Computed values

We ran DFT-PBE on a neutral missing lithium atom in rhombohedral NbTaLiNaO₆ (space group R3) (40-atom simulation cell) and found that its net spin moment of the cell is 0.989 μB and its largest spin moment on one atom is 0.074 μB.
When a 2D sheet of monoclinic Bi₂Sb₄Te₉ (space group C2/m) (1 monolayer) is calculated with PBE+D3(BJ), the mean distance to the nearest neighbour is 3.029 Å, the height between the outermost atoms is 7.585 Å, the lattice constant a is 4.270 Å and the lattice constant b is 22.25 Å.
When a (010) film of BaSnS2 (about 12 Å thick, with Pb for the outermost Ba) is calculated with TPSS, the ionization potential is 4.9 eV.
We ran DFT-r2SCAN on tetragonal Mn₂BaP₂(101) surface (space group I4/mmm) (slab thickness = 10.8 Å) (remark: doubtful: it includes the strain energy of another functional's geometry) and found that its surface energy is 1.0 J/m².
We ran DFT-PBEsol on a neutral Sb vacancy (site 2 of 2) in a sheet of GeSb2STe3 (28-atom cell) (remark: doubtful) and found that its net spin moment of the cell is 0.285 μB and its largest spin moment on one atom is 0.042 μB.
We ran DFT-r2SCAN on hexagonal TaN (space group P6₃/mmc) and found that its density of states within about 0.4 eV of the Fermi level is 0.236 states/eV per atom.
We ran DFT (LDA) on orthorhombic Hf₂CN(010) surface (space group Pmmn) (slab thickness = 6.8 Å) (remark: doubtful: it includes the strain energy of another functional's geometry) and found that its surface energy is 2.1 J/m².
When rock-salt InAs(001) surface (space group Fm3̄m) (slab thickness = 11.5 Å) is calculated with DFT-PBE, the mean distance to the nearest neighbour is 2.806 Å, the distance between the film's outermost nuclei is 8.742 Å and the shortest distance between two atoms is 2.798 Å.